DFT results

| crystal | case | method | remark | result |
|---|---|---|---|---|
| amorphous mixed oxide of indium, gallium and zinc in the atomic proportions 1:2:1 | O atom (bonded to 2 Ga and 1 Zn; to 1 In, 2 Ga and 1 Zn without the defect; 2.68 Å from the defect) at an O vacancy (charge +2; the missing O was bonded to 1 In and 2 Ga; nearest metals Ga at 2.1 Å, Ga at 2.3 Å, In at 3.2 Å, In at 3.4 Å and Ga at 3.5 Å) | LAK on r²SCAN geometries | such values missed their lab check; a learned potential made the glass; the structure isn't a minimum in HSE06; includes a lasting rearrangement of the glass | C_Q (e²qQ/h) of ¹⁷O 5.24 MHz |
| amorphous mixed oxide of indium, gallium and zinc in the atomic proportions 1:4:1 | O atom (bonded to 1 Ga and 2 Zn; 3.31 Å from the defect) at an O vacancy (charge 0; the missing O was bonded to 3 Ga and 1 Zn; nearest metals Ga at 1.4 Å, Ga at 1.8 Å, Ga at 2.4 Å, Zn at 2.5 Å and Ga at 3.7 Å) | r2SCAN | such values missed their lab check; a learned potential made the glass | C_Q (e²qQ/h) of ¹⁷O 4.72 MHz; quadrupolar asymmetry parameter ηQ 0.42 |
| amorphous indium-gallium oxide (1:2 In:Ga) | O atom (bonded to 2 In and 2 Ga; to 1 In and 2 Ga without the defect; 2.38 Å from the defect) at interstitial H (charge -1; as H on metal; nearest metals Ga at 1.6 Å, In at 2.1 Å, Ga at 2.8 Å, Ga at 2.8 Å and Ga at 2.8 Å) | HSE06 on r²SCAN geometries | such values missed their lab check; a learned potential made the glass; usually not the lowest form at this charge | C_Q (e²qQ/h) of ¹⁷O 4.44 MHz |
| amorphous InGaZnO4 (cooled at 3 K/ps) | O atom (bonded to 1 In, 1 Ga and 1 Zn; 3.52 Å from the defect) at interstitial H (charge +1; as a hydroxyl; nearest metals Ga at 2.4 Å, Zn at 2.5 Å, In at 2.9 Å, Zn at 3.0 Å and Ga at 3.3 Å) | HSE06 on r²SCAN geometries | such values missed their lab check; a learned potential made the glass | C_Q (e²qQ/h) of ¹⁷O 5.26 MHz |
| amorphous gallium-zinc oxide (5:1 Ga:Zn) | O atom (bonded to 2 Ga and 1 Zn; 3.18 Å from the defect) at an O vacancy (charge 0; the missing O was bonded to 2 Ga and 1 Zn; nearest metals Zn at 1.6 Å, Ga at 1.7 Å, Ga at 1.7 Å, Ga at 3.2 Å and Ga at 3.7 Å) | LAK on r²SCAN geometries | such values missed their lab check; a learned potential made the glass | C_Q (e²qQ/h) of ¹⁷O 5.54 MHz |
| amorphous In-Ga-Zn oxide (In:Ga:Zn = 2:1:2) | O atom (bonded to 1 In, 1 Ga and 1 Zn at 1.83 to 2.16 Å), defect-free, quenched sample 6 | HSE06 on r²SCAN geometries | such values missed their lab check; a learned potential made the glass | C_Q (e²qQ/h) of ¹⁷O 5.13 MHz |
| amorphous indium-gallium oxide (2:1 In:Ga) | O atom (bonded to 3 In and 1 Ga; 3.29 Å from the defect) at interstitial H (charge -1; as a hydroxyl; nearest metals In at 2.6 Å, In at 2.6 Å, Ga at 2.8 Å, Ga at 2.9 Å and In at 2.9 Å) | HSE06 on r²SCAN geometries | such values missed their lab check; a learned potential made the glass; it may ionize in a larger cell; metals trap two of the electrons, and in HSE06 such forms are almost never as stable as charge +1; includes a lasting rearrangement of the glass; the sign means little, as η is near 1 | C_Q (e²qQ/h) of ¹⁷O 3.08 MHz |
| In2O3 in the amorphous phase | O atom (bonded to 3 In; 3.33 Å from the defect) at interstitial H (charge +1; as a hydroxyl; nearest metals In at 2.4 Å, In at 2.7 Å, In at 2.7 Å, In at 2.8 Å and In at 2.8 Å) | LAK on r²SCAN geometries | such values missed their lab check; a learned potential made the glass | C_Q (e²qQ/h) of ¹⁷O 4.15 MHz |
| amorphous In-Ga-Zn oxide (In:Ga:Zn = 4:1:1) | O atom (bonded to 2 In and 2 Zn; 2.85 Å from the defect) at an O vacancy with one H 2.6 Å away (charge -1; as H on metal; the missing O was bonded to 3 In and 1 Zn; the metals nearest to the vacant site are Ga at 1.7 Å, In at 1.7 Å, In at 2.5 Å, In at 2.9 Å and Zn at 3.2 Å) | LAK on r²SCAN geometries | such values missed their lab check; a learned potential made the glass; metals trap two of the electrons, and in HSE06 such forms are almost never as stable as charge +1 | C_Q (e²qQ/h) of ¹⁷O 1.79 MHz |
| amorphous indium-gallium oxide (1:5 In:Ga) | O atom (bonded to 2 In and 1 Ga at 1.90 to 2.26 Å), defect-free, quenched sample 6 | r2SCAN | such values missed their lab check; a learned potential made the glass | C_Q (e²qQ/h) of ¹⁷O 4.93 MHz; quadrupolar asymmetry parameter ηQ 0.50 |
| amorphous gallium-zinc oxide (1:2 Ga:Zn) | O atom (bonded to 1 Ga and 2 Zn; 2.75 Å from the defect) at interstitial H (charge -1; as H on metal; nearest metals Zn at 1.7 Å, Zn at 1.8 Å, Zn at 2.7 Å, Zn at 3.0 Å and Zn at 3.3 Å) | r2SCAN | such values missed their lab check; a learned potential made the glass; usually not the lowest form at this charge; includes a lasting rearrangement of the glass | C_Q (e²qQ/h) of ¹⁷O 4.60 MHz; quadrupolar asymmetry parameter ηQ 0.60 |
| amorphous indium-gallium oxide (1:1 In:Ga) | O atom (bonded to 1 In and 2 Ga at 1.83 to 2.17 Å), defect-free, quenched sample 6 | r2SCAN | such values missed their lab check; a learned potential made the glass | C_Q (e²qQ/h) of ¹⁷O 3.71 MHz; quadrupolar asymmetry parameter ηQ 0.52 |
| amorphous indium-zinc oxide (2:1 In:Zn) | O atom (bonded to 3 In and 1 Zn; 3.72 Å from the defect) at two interstitial H from a split H2 (charge 0; as one H on metal and a hydroxyl; the metals nearest to either H are Zn at 1.8 Å, In at 2.0 Å, Zn at 2.5 Å, In at 2.6 Å and In at 2.6 Å) | LAK on r²SCAN geometries | such values missed their lab check; a learned potential made the glass | C_Q (e²qQ/h) of ¹⁷O 1.85 MHz |
| amorphous mixed oxide of indium, gallium and zinc in the atomic proportions 5:1:6 | O atom (bonded to 2 In and 1 Ga; to 3 In and 1 Ga without the defect; 2.69 Å from the defect) at an O vacancy (charge 0; the missing O was bonded to 2 In and 1 Ga; nearest metals In at 1.6 Å, Ga at 1.7 Å, In at 2.4 Å, Zn at 3.3 Å and In at 3.6 Å) | HSE06 on r²SCAN geometries | such values missed their lab check; a learned potential made the glass; it may ionize in a larger cell | C_Q (e²qQ/h) of ¹⁷O -5.29 MHz |
| amorphous mixed oxide of indium, gallium and zinc in the atomic proportions 2:1:1 | O atom (bonded to 2 In, 1 Ga and 1 Zn; 2.91 Å from the defect) at an O vacancy with one H 2.2 Å away (charge -1; as H on metal; the missing O was bonded to 1 In and 2 Ga; the metals nearest to the vacant site are Ga at 1.0 Å, Ga at 1.8 Å, In at 2.7 Å, In at 3.0 Å and Zn at 3.4 Å) | HSE06 on r²SCAN geometries | such values missed their lab check; a learned potential made the glass; metals trap two of the electrons, and in HSE06 such forms are almost never as stable as charge +1; the sign means little, as η is near 1 | C_Q (e²qQ/h) of ¹⁷O -1.80 MHz |
| amorphous indium-zinc oxide (5:1 In:Zn) | O atom (bonded to 4 In; 3.56 Å from the defect) at an O vacancy holding two H (charge +2; as one H on metal and a hydroxyl; the missing O was bonded to 3 In; nearest metals In at 2.0 Å, In at 2.3 Å, In at 2.7 Å, Zn at 2.8 Å and In at 3.5 Å) | r2SCAN | such values missed their lab check; a learned potential made the glass | C_Q (e²qQ/h) of ¹⁷O 2.11 MHz; quadrupolar asymmetry parameter ηQ 0.53 |